| crystal | symmetry | system | functional | remark | result |
|---|---|---|---|---|---|
| orthorhombic As1 B2 Nb1 Ta2 | Amm2, #38 | - | DFT-r2SCAN | - | lowest optical phonon frequency at Γ (imaginary shown as negative) 72.32 cm-1 |
| TiAl3-type TaPt3 | - | at the lattice parameters of VPt3 | DFT-r2SCAN | - | lowest optical phonon frequency at Γ (imaginary shown as negative) 138.4 cm-1 |
| tetragonal copper indium oxide (Cu2InO4) | I41/a, #88 | - | DFT-PBEsol | doubtful | lowest optical phonon frequency at Γ (imaginary shown as negative) 122.7 cm-1 |
| AgGeSiP3 | Cm | - | DFT-PBEsol | - | lowest optical phonon frequency at Γ (imaginary shown as negative) 36.80 cm-1; lattice thermal conductivity at room temperature, averaged over x, y and z 9.389 W/(m K); isotopically pure lattice thermal conductivity κ_pure at room temperature, averaged over x, y and z 9.568 W/(m K) |
| CdB2PbO6 | R-3 | -1.2% biaxial strain in the (10-10) plane | DFT-PBEsol | - | lowest optical phonon frequency at Γ (imaginary shown as negative) 111.5 cm-1; average electronic part of the relative permittivity 4.613; n∞ (orientational average) 2.148 |
| orthorhombic O3 Si1 Zn1 | Amm2, #38 | - | rigid-ion Morse (force field) | - | lowest optical phonon frequency at Γ (imaginary shown as negative) 52.50 cm-1 |
| AlGa3P4 | P3m1 | +1.8% shear strain between [0001] and [1-100] | DFT-PBEsol | - | lowest optical phonon frequency at Γ (imaginary shown as negative) 62.38 cm-1 |
| orthorhombic Ca1 F4 Ge1 | Amm2, #38 | - | DFT-PBEsol | - | lowest optical phonon frequency at Γ (imaginary shown as negative) 97.59 cm-1; average electronic part of the relative permittivity 2.897; n∞ (orientational average) 1.702 |